reaction Si(CF3)Cl2(g) + e⁻ → SiCl2⁺(g) + CF3⁻(g) + e⁻ / ωB97M-V//ωB97X-D3(BJ) (remark: not checked against measurements) / thermochemical threshold energy at 0 K: 9.41 eV
clean TiN(100), surface Ti atom (bonded to 5 N, and to N of the adsorbate; 0.1 Å below the adsorbate-free surface's top heavy atom) beside intact adsorbed SiMe3(NMe2), coverage 0.86 per nm² / PBEsol ΔSCF on r²SCAN+rVV10 geometries (remark: its lab check passed, but had no case like this; its calibration, in a metal, may not carry over) / core-level Ti 2p3/2 binding energy (from the Fermi level, calibrated to one measured line): 454.90 eV
gas-phase dissociative ionization e⁻ + GeMeI3 → GeI3 + CH3⁺ + 2 e⁻ / ωB97M-V//ωB97X-D3(BJ) (remark: not checked against measurements) / thermochemical threshold energy at 0 K: 12.72 eV
CH2CH + O → CH2C + OH reaction with all species adsorbed on W(110) / harmonic transition-state theory on r²SCAN+rVV10//rev-vdW-DF2 (remark: the same calculation in rev-vdW-DF2 missed its lab check on barriers) / log10 of the forward rate constant in s⁻¹ (200 °C, per site at unit coverages): -4.2 / log10 of the forward rate constant in s⁻¹ (300 °C, per site at unit coverages): -1.1 / log10 of the forward rate constant in s⁻¹ (400 °C, per site at unit coverages): 1.0 / log10 of the backward rate constant in s⁻¹ (300 °C, per site at unit coverages): 8.3
the reaction CH3OH* + Br* → CH3O* + HBr* on Mo(111) / harmonic transition-state theory on rev-vdW-DF2 (remark: this method missed its lab check on barriers) / log10 of the forward rate constant in s⁻¹ (200 °C, per site at unit coverages): -1.0 / log10 of the forward rate constant in s⁻¹ (300 °C, per site at unit coverages): 1.6 / log10 of the forward rate constant in s⁻¹ (400 °C, per site at unit coverages): 3.4 / log10 of the backward rate constant in s⁻¹ (300 °C, per site at unit coverages): 12.6
N_O in amorphous In-Ga oxide (In:Ga = 2:1), at an O site originally bonded to In at 2.14 Å, In at 2.16 Å, In at 2.20 Å, In at 2.38 Å / HSE06 (remark: a learned potential made the glass; not checked against measurements, and a related check on crystals missed; one site in one model) / transition level above valence band (+1/-1): 1.84 eV
isolated system of one neutral silicon atom and one neutral rubidium atom, lowest electronic state found, classical scattering by the repulsive part of the potential, by centre-of-mass energy / scalar-relativistic LDA (remark: not checked against measurements) / momentum-transfer cross section (at 100 eV): 3.94 Å² / momentum-transfer cross section (at 300 eV): 2.20 Å² / momentum-transfer cross section (at 1000 eV): 1.05 Å² / momentum-transfer cross section (at 3000 eV): 0.488 Å²
gas-phase dissociative electron attachment e⁻ + WF6(NHMe2) → WF5(NHMe2)⁻ + F / PBE0-D3(BJ)//ωB97X-D3(BJ) (remark: not checked against measurements) / thermochemical threshold energy at 0 K: 2.31 eV
3-atom Ru cluster on H-covered Ge(100)-(2×1), each dimer atom bearing one H, lowest form found, including any reaction with the surface / PBEsol (remark: the same calculation in r2SCAN+rVV10 missed its lab check; it reacts with the surface, and a lower structure may well be missing) / binding energy per atom against isolated adatoms (positive if bound): 0.58 eV / energy per atom relative to the bulk metal: 1.56 eV / binding energy per atom against free atoms (positive if bound): 6.21 eV
InGaZnO4 (amorphous, quench rate = 3 K/ps), O atom (bonded to 2 In, 1 Ga and 1 Zn; 3.52 Å from the defect) at interstitial H (charge -1; as H on metal; nearest metals In at 1.9 Å, In at 2.0 Å, Ga at 2.7 Å, Ga at 2.8 Å and Zn at 3.0 Å) / r2SCAN (remark: such values missed their lab check; a learned potential made the glass; usually not the lowest form at this charge) / quadrupole coupling C_Q of ¹⁷O: -1.77 MHz / field-gradient asymmetry η: 0.45
aqueous-phase [Ti(HPO4)(OH)3(H2O)2]−, distorted octahedral, singlet, ligand bound by 1 phosphoryl O, protonated at phosphoryl O; ligand, in any protonation state: phosphate / B3LYP-D4/C-PCM with no outer waters / highest harmonic wavenumber: 3808 cm-1
RuI3 (ruthenium(III) iodide) in Pmmn / RPBE//rev-vdW-DF2 (remark: not checked against measurements) / formation energy (from solid Ru and I₂ gas): -0.06 eV/atom
O in place of one Nb atom 4.6 Å below the Nb(110) surface, O relaxes off the site / BEEF-vdW on rescaled rev-vdW-DF2 geometries (remark: the same calculation in rev-vdW-DF2 missed its lab check on pure metals) / substitution energy (O taken from gaseous H2O minus H2, Nb returned to solid Nb): 0.58 eV
Si (silicon) in Fd-3m, extrinsic Frank partial, Burgers vector 1/3⟨111⟩, line along ⟨110⟩, fault plane (111), core structure: 5/7 ring, with every atom fourfold, dipole array with cores 19 Å apart / dielectric-dependent r²SCAN hybrid on r²SCAN geometries (remark: the same calculation in HSE06 missed its lab check) / highest filled level above the bulk valence band (with a bulk gap of 1.14 eV): 0.18 eV / lowest empty level above the bulk valence band (with a bulk gap of 1.14 eV): 0.78 eV
gaseous Se2⁺, doublet, cation of: diselenium / ωB97X-D3(BJ) / Hirshfeld charge on each Se atom: 0.50 e / Hirshfeld spin population on each Se atom: 0.50
NiSi in Pnma, Pt-Pt pair (Pt on Ni's site), MnP type structure, 96-site supercell, 3.41 Å apart, on lattice sites 3.34 Å apart, sharing 2 host neighbours / r2SCAN / change in the relaxation volume on pairing: 0.0 Å³ / largest displacement of a host atom: 0.12 Å / Bader charge of Pt: -1.61 e / shortest Pt-Si distance: 2.36 Å / displacement of Pt off the lattice site: 0.04 Å
zinc-blende SiGe, Br hopping between interstitial positions, an ordered alloy, path: the lowest for long-range travel, charge -1 / PBEsol (remark: a rival form or path lies close; not checked against measurements) / lowest principal value of the saddle's elastic dipole less the ground state's orientation average (positive if it expands the crystal): -6.0 eV / middle principal value of the saddle's elastic dipole less the ground state's orientation average (positive if it expands the crystal): -0.3 eV / highest principal value of the saddle's elastic dipole less the ground state's orientation average (positive if it expands the crystal): 7.6 eV
(0001) face of beta-Si3N4 bearing 6.0 NH2 and 6.0 NH species per square nanometre, W atom (in F5W; bonded to 5 F, and to N of the surface) of the adsorbed product of the step N-H* + WF6 → N-WF5* + HF, coverage 0.67 per nm² / HSE06 ΔSCF on r²SCAN+rVV10 geometries (remark: its lab check passed, but had no case like this; its calibration, in a metal, may not carry over; the product may have lower forms; less sure, as electrons probably drifted into a level that the hole pulls down; functionals disagree widely; less sure for a transition metal in a compound) / core-level W 4f7/2 binding energy (from the vacuum level of the adsorbate-free surface, calibrated to one measured line): 39.95 eV
polar dissociation of an isolated WSCl molecule to WCl⁺ and S⁻ by electron impact / ωB97M-V//ωB97X-D3(BJ) (remark: not checked against measurements) / thermochemical threshold energy at 0 K: 11.24 eV
gaseous Ti(OEt)2, name: diethoxotitanium / PBE0-D3(BJ)//ωB97X-D3(BJ) (remark: not checked against measurements) / vertical ionization energy: 6.46 eV / adiabatic ionization energy: 6.23 eV / vertical electron affinity: 0.32 eV / adiabatic electron affinity: 0.39 eV / anion vertical detachment energy: 0.40 eV
bare Co(0001), Cl atom (bonded to 3 Co of the surface) of reacted SiMe3Cl (split into C2H6Si (on Co), CH3 (on Co) and Cl (on Co)), coverage 1.19 per nm² / r²SCAN ΔSCF on r²SCAN+rVV10 geometries (remark: its lab check passed, but had no case like this; other products may be lower) / core-level Cl 2p3/2 binding energy (from the Fermi level, calibrated to one measured line): 198.74 eV
Ru(0001) (clean surface), bis(cyclopentadienyl)ruthenium adsorbed on a full inhibitor layer of bis(dimethylamino)dimethylsilane (bound by SiMe2(NMe2)2 → SiC6H17N2* + ½ H2; 1.9 per nm²), less one molecule per cell,, 1.57 nm² cell / r²SCAN+rVV10 (remark: it binds more strongly between the inhibitors) / shortest distance from the molecule's H to the surface's Ru: 2.75 Å / height of the precursor's Ru above the undisturbed layer's top heavy atom: -0.2 Å / net Bader charge of the adsorbed molecule: -0.10 e
gas-phase dissociative electron attachment e⁻ + MoCl2(NMe2) → MoCl(NMe2) + Cl⁻ / r²SCAN-D4//ωB97X-D3(BJ) (remark: not checked against measurements) / thermochemical threshold energy at 0 K: 0.78 eV
beta-gallium(III) oxide, O_i–Si_Ga center, charge 0, spin 1/2, on the Ga site with 4 O at a mean 1.84 Å, about C1 symmetry, nucleus: O with 3 Ga at 1.81 to 1.94 Å, 4.43 Å from the atom with the most spin / HSE06 (remark: this charge is never the stable one) / isotropic ¹⁷O hyperfine coupling a: -11.3 MHz / axial ¹⁷O hyperfine coupling b (A∥ = a + 2b): -3.03 MHz / quadrupole coupling eQVzz/h of ¹⁷O: 6.47 MHz / field-gradient asymmetry η: 0.13 / net spin on the atom (in its Voronoi cell): 0.017 electrons / net s spin on the atom (in its PAW sphere): 0.001 electrons
rutile stannic oxide in P42/mnm, O_i, charge 0 / r2SCAN (remark: such values missed their lab check) / initial-state O 1s binding-energy shift from the perfect crystal (mean over 2 atoms 2.9 Å from the defect's centre, the lower in value of 2 sorts there): 0.08 eV / initial-state O 1s binding-energy shift from the perfect crystal (mean over 2 atoms 2.9 Å from the defect's centre, the higher in value of 2 sorts there): 0.12 eV / initial-state O 1s binding-energy shift from the perfect crystal (one atom 3.2 Å from the defect's centre): 0.11 eV / initial-state O 1s binding-energy shift from the perfect crystal (one atom 3.6 Å from the defect's centre): -0.15 eV / initial-state O 1s binding-energy shift from the perfect crystal (one atom 4.0 Å from the defect's centre): 0.15 eV / initial-state O 1s binding-energy shift from the perfect crystal (one atom 4.7 Å from the defect's centre): 0.16 eV
an adlayer of atomic Sc on Sc/Si-terminated ScSi(010) (axes c < a < b), 1.16 nm² cell / optB88-vdW//rev-vdW-DF2 (remark: not checked against measurements; lies above a mixture of thinner and denser layers in rev-vdW-DF2) / mean formation energy per adsorbate (3.4 per nm², against Sc(s)): 0.64 eV / mean formation energy per adsorbate (8.6 per nm², against Sc(s)): 0.27 eV
cubic indium(III) oxide, Mo_In, in its lowest form at each charge / HSE06 (remark: the supercell may bias an open shell's anisotropy; not checked against measurements) / slope of the formation energy with tensile biaxial strain in the (001) plane (charge +2, Fermi level at the valence band top, minimum over orientations): 4 meV/% / slope of the formation energy with tensile biaxial strain in the (001) plane (charge +2, Fermi level at the valence band top, maximum over orientations): 38 meV/% / slope of the formation energy with tensile strain under uniaxial stress along [110] (charge +2, Fermi level at the valence band top, minimum over orientations): -15 meV/% / slope of the formation energy with tensile strain under uniaxial stress along [110] (charge +2, Fermi level at the valence band top, maximum over orientations): 18 meV/%
zincblende GaN with 8.33% Sb cation substitution, stress-free, one quasi-random Ga44Sb4N48 cell / r²SCAN+rVV10 / mean Bader charge of Ga: 1.65 e / mean Bader charge of Sb: 1.52 e / mean Bader charge of N: -1.64 e
low quartz (silicon dioxide), P_Si–As_Si center, charge +1, spin 1/2, about C1 symmetry, nucleus: O with 1 P at 1.52 Å and 1 As at 2.01 Å, 2.01 Å from the atom with the most spin / HSE06 (remark: this charge is never the stable one) / isotropic ¹⁷O hyperfine coupling a: -164 MHz / axial ¹⁷O hyperfine coupling b (A∥ = a + 2b): -37.3 MHz / quadrupole coupling eQVzz/h of ¹⁷O: -6.07 MHz / field-gradient asymmetry η: 0.78 / net spin on the atom (in its Voronoi cell): 0.223 electrons / net s spin on the atom (in its PAW sphere): 0.019 electrons
a-Al2O3 with an OH site density of 7.2 sites/nm², reaction O-H* + Ru(EtCp)2 → O-Ru(EtCp)* + EtCpH (Ru(EtCp)2 = bis(ethylcyclopentadienyl)ruthenium) at a full inhibitor layer of butylphosphonic acid (bound by BuPO3H2 + OH* → PC4H10O3* + H2O; 5.4 per nm²), 1.11 nm² cell, gas at 10 Pa / transition-state theory on ωB97M-V//r²SCAN+rVV10 (remark: not checked against measurements; from a constrained structure, not a true saddle; one patch of a glass that a learned potential made; the final products' energy is unknown; the reference layer relaxed to a lower form; the slab has a lower form; with estimated vibrations) / log10 of the net rate per site in s⁻¹, ignoring competing reactions (150 °C): -138.9 / log10 of the net rate per site in s⁻¹, ignoring competing reactions (250 °C): -112.9 / log10 of the net rate per site in s⁻¹, ignoring competing reactions (350 °C): -95.1
substitutional defect Rh_Pt in an unsupported 1T-PtS2 sheet one monolayer thick / rev-vdW-DF2 (remark: not checked against measurements) / formation energy when neutral (from fcc Rh and fcc Pt): 0.63 eV
a stack of MoSe2, WSe2 and WSe2 (bottom to top) in AbA BaB CbC stacking, sites lettered from the bottom, anions in capitals, strained to a common lattice / LDA (remark: not checked against measurements) / lattice constant: 3.250 Å / electrostatic potential step (vacuum above minus below): 110.9 mV / out-of-plane 2D polarization (positive upward): 0.982 pC/m